According to r²SCAN-L, lead substituting for scandium in thortveitite (Sc2Si2O7) (16.7% Pb substitution) has a total spin magnetic moment of the cell of 1 μB and a largest local magnetic moment (spin contribution) of 0.272 μB.
At the r²SCAN+SOC level, Au1 W3 (space group Pm-3n) (remark: doubtful: it includes the strain energy of another functional's geometry) shows a formation energy of 0.37 eV/atom.
At the r²SCAN level, the (110) surface plane of Co1 Hf1 In1 Ni1 (space group F-43m) (4.4-Å-thick slab) (remark: doubtful) shows a workfunction of 4.19 eV.
At the r²SCAN level, chlorine substituting for oxygen (6-fold site) in Ba1 La2 O5 Pd1 (space group P4/mbm) (1-in-20 replacement) shows a calculated ε(lowest unoccupied) − ε(highest occupied) of 0.906 eV.
At the HSE level, a (001) surface slab of Pt2 Ta1 (film thickness ca. 8 Å, Miller–Bravais indices {11-20} in the hexagonal parent, Nb substitution at the outermost Ta positions) shows a calculated band gap of 0.00 eV.
According to HSE12, Ir1 Sc4 Zn3 (space group P4/mmm) has a density of states N(E) averaged over approximately EF ± 0.4 eV of 0.422 states/eV per atom.
According to GGA-PBEsol, Mg1 Ni1 O3 (space group Pnma) has a formation energy of -1.50 eV/atom.
According to BEEF-vdW, indium substituting for silicon (next to 1 Mo, 5 Pt and 2 Si) in Mo1 Pt2 Si3 (space group Pmc2_1) (1-in-12 replacement) has a substitutional energy of 1.15 eV.
At the HSE level, Y substituting for W in wolframite-type MgWO4 (space group P2/c) (1 in 8) shows a unit-cell parameter a of 4.731 Å, a cell length b of 5.738 Å, a lattice parameter c of 4.988 Å, a mean dopant-site bond length (CN = 6) of 2.224 Å and a relative change in volume per atom of 3.277 %.
At the r²SCAN level, B11 TiAu (space group P4/nmm) shows a unit-cell parameter a of 3.325 Å and a lattice parameter c of 6.089 Å. When TiAu (P4/nmm) is measured, a = 3.33 Å (TiCu type (B11), room-temperature phase).
According to N12-SX, the (010) surface of Si (space group P21/m) (9.6 Å film, hydrogen-capped) has a calculated band gap of 2.44 eV. In the lab, bulk Si (Fd-3m) shows a band gap of 1.1 eV (bulk).
At the GGA-PBEsol level, aluminum substituting for zinc (site 1 of 3) in ordered Mg1.5Zn1.5La (space group R3m) (1-in-12 replacement) shows a density of states N(E) averaged over approximately EF ± 0.4 eV of 0.451 states/eV per atom.